{"compound": "Au3In3Sn2", "space_group": "#25", "method": "DFT (r2SCAN)", "remark": "doubtful: it includes the strain energy of another functional's geometry", "E_form [eV per atom]": 0.02}
{"compound": "PtPd2Te6", "space_group": "#148", "method": "DFT (PBEsol)", "E_form [eV per atom]": -0.38}
{"compound": "Tl3CdSb", "space_group": "#11", "method": "hybrid DFT (HSE06)", "E_form [eV per atom]": 0.06}
{"compound": "ScRh6Ga5", "space_group": "#65", "method": "MS0", "remark": "doubtful: it includes the strain energy of another functional's geometry", "E_form [eV per atom]": -0.86}
{"compound": "Pb3Sn2S5", "space_group": "#12", "method": "r²SCAN+rVV10", "remark": "doubtful: it includes the strain energy of another functional's geometry", "E_form [eV per atom]": -0.64}
{"compound": "Ba3Cu2Si4", "space_group": "#12", "method": "r²SCAN+SOC", "E_form [eV per atom]": -0.42}
{"compound": "CaMg5P4", "space_group": "P-3m1", "method": "hybrid DFT (HSE06)", "E_form [eV per atom]": -0.91}
{"compound": "BiTe2Br4", "space_group": "#2", "method": "rVV10", "E_form [eV per atom]": -0.69}